With r²SCAN, we obtain for the Mn-Fe-Al compound Mn3FeAl4 (space group No. 123) ((110) biaxial strain, ε = -1.5%) (remark: doubtful: it relaxed to a cell whose proportions differ from the given one's by over 8%) a min. optical phonon freq. at Γ (imag. as negative) of 119.9 cm^-1.
With TM, we obtain for Sr8RuIr3 (space group Pm-3m) (-1% uniaxial strain along [111]) a volume of 31.1 Å³ per atom.
With HSE06, we obtain for CdCu2Se4Si (space group No. 121) a cell parameter a of 5.749 Å, a length of lattice vector c of 11.00 Å, a crystallographic density D_x of 5.330 g/cm3 and an average nearest-neighbor distance ⟨d_NN⟩ of 2.379 Å.
Calculations on N2OScTa (space group No. 42) with HSE06 yield a volume of 12.7 Å³ per atom.
Calculations on ScSbF6 (space group C2/m) with PBEsol yield a calculated E_gap of 4.30 eV.
With r²SCAN, we obtain for NaBaAs (sodium barium arsenide) (space group No. 194) a volume of 31.0 Å³ per atom.
With r2SCAN+rVV10, we obtain for Sn2TiTe6 (tin titanium telluride) (space group No. 12) a N(E) within ~0.2 eV of E_F of 0.422 states/eV per atom.
With AM05, we obtain for C4SiTi2V (space group No. 156) (keeping the TaTi2SiC4 lattice) a N(E) within ~0.2 eV of E_F of 0.374 states/eV per atom.
Calculations on Ca4SSe5Sn2 (space group No. 5) with r²SCAN yield a ΔH_f of -1.68 eV atom⁻¹.
With rVV10, we obtain for ordered ZrS0.5Se1.5 (space group No. 12) (remark: without LO-TO splitting) a highest Γ-point phonon frequency of 289 cm^-1.
Calculations on GaAlBiSb (gallium aluminum bismuth antimonide) (space group No. 9) with r²SCAN yield a maximum zone-centre vibrational frequency of the computational cell of 308.6 cm^-1 and an energy relative to the composition-weighted average of GaAlBi2 and GaAlSb2 in their I-42d forms of 4.089 meV atom⁻¹.
With PBEsol, we obtain for the Pd-Pb compound Pd7Pb (space group No. 139) a volume of 15.5 Å³ per atom.